Computed values

Q: What does GGA-PBEsol give for hcp indium metal (initial space group Cmcm)?
A: The bulk modulus is 43 GPa.
Measurements on In (fct, I4/mmm) find a bulk modulus of 41.1 GPa.